Calculated properties

## InZn₂AgO₄ (I4̄2m), uniaxial strain ε = -3% along [110]
PBEsol results
remark: without LO-TO splitting
highest zone-center phonon: 557 cm-1

## BaNaSeF (P4/nmm)
LDA results
remark: doubtful
birefringence (extraordinary less ordinary index): -0.115

## W₃Ti₂Ta (P4/mmm)
MACE-MPA-0 (machine-learned potential) results
elastic constant C44: 39.50 GPa
Poisson's ratio (Hill average): 0.377
longitudinal speed of sound in a polycrystal: 4.131 km/s
transverse speed of sound in a polycrystal: 1.834 km/s
elastic Debye temperature: 242.5 K

## LaKO₂ (P6₃/mmc)
LDA results
calculated band gap: 3.6 eV

## MgZnO2 (P3m1), -1% biaxial strain in the (0001) plane
r2SCAN0 results
calculated band gap: 4.4 eV
observed: Mg0.5Zn0.5O (alloy): band gap 4.5 eV (film)

## MgZn6Te7 (R3m)
PET-OMat-S (machine-learned potential) results
bulk modulus: 39 GPa

## CrNb₆ (C2/m), uniaxial strain ε = -1% along [100]
SevenNet-l3i5 (machine-learned potential) results
volume: 18 Å³/atom

## AlWO₄ (C2/m), (001) plane strained biaxially by +1%
HSE06 results
lowest optical phonon at the zone centre (negative if imaginary): 157.1 cm⁻¹

## PtPdSr₂ (R3m), with the lattice vectors of Sr₂PdCu
HSE06 results
calculated band gap: 0.0 eV

## CdHg3O4 (Pm), +2% biaxial strain in the (010) plane
PET-MAD-S 1.6+D3(BJ) (machine-learned potential) results
lowest optical phonon at the zone centre (negative if imaginary): 44.44 cm⁻¹

## Ga₂Ru₃Mn (P3̄m1)
OFR2 results
magnetic moment: 0.4 μB/atom

## HgCd₂STe₂ (Imm2)
MACE-MPA-0 (machine-learned potential) results
remark: without LO-TO splitting
highest zone-center phonon: 212 cm-1

## L12 Pd₃Ti, ε = +3% along [111], all other strain components zero
LAK results
calculated band gap: 0.0 eV

## Zn₃HgS₃Te (R3m), uniaxial strain ε = -0.8% along [11̄00]
PET-MAD-S 1.6+D3(BJ) (machine-learned potential) results
volume: 23 Å³/atom

## ZnAu₂Sb (R3m)
PBEsol results
density: 11.96 g/cm³
mean distance to the nearest neighbour: 2.662 Å
lattice constant a: 3.767 Å
lattice constant c: 19.69 Å
mean distance from the Zn site to its 6 nearest neighbours: 2.605 Å

## Zr₃Y (Pmm2)
rMS-RPBEl results
remark: doubtful: the average over energy may be far from the value at the Fermi level itself, and can even change the other way
density of states within about 0.2 eV of the Fermi level: 0.889 states/eV per atom
mean Fermi velocity: 2.593 10⁵ m/s

## InAlAg₂SeS₃ (P1)
LDA results
hole mass (harmonic mean over directions): 0.417 m_e

## ZrMg₂O₄ (Imma)
HLE16 results
mean electronic relative permittivity: 3.215
long-wavelength refractive index (mean over directions): 1.793

## LuYCs₂S₄ (P3̄m1)
r2SCAN+D3(BJ)-ATM results
formation energy: -2.2 eV/atom

## Ba2TiS2Te2 (I4/mmm), on the lattice of Ba2ZrS2Te2
r2SCAN results
density of states within about 0.2 eV of the Fermi level: 0.194 states/eV per atom

## ReTa₄ (R3̄m)
PBEsol results
elastic constant C33: 352.3 GPa
elastic constant C44: 87.20 GPa
Poisson's ratio (Hill average): 0.353
longitudinal speed of sound in a polycrystal: 4.394 km/s
transverse speed of sound in a polycrystal: 2.094 km/s
elastic Debye temperature: 273.5 K

## Ga₃Ni₂Co (P4/mmm), at 2 GPa
HSE06 results
volume: 12 Å³/atom

## GaNbHf₂ (P4/mmm)
PET-OMAD-S (machine-learned potential) results
remark: without LO-TO splitting
highest zone-center phonon: 187 cm-1

## TiGe (P4/mmm)
HSE06 results
remark: doubtful
mean Fermi velocity: 4.938 10⁵ m/s